Task: estimate the r2SCAN meta-GGA result for chalcopyrite CuAlS2 in I-42d (+1% biaxial strain in the (110) plane).
Answer: (110) out-of-plane strain -0.770 %

Task: estimate the r2SCAN meta-GGA result for Ba2HfTaO6 in P4/mmm ((110)-plane biaxial strain: +2%).
Answer: (110) out-of-plane strain -1.121 %